DFT results

According to DFT-r2SCAN, BiCu4Sb3S8 [Pm] has an E_form of -0.35 eV atom⁻¹.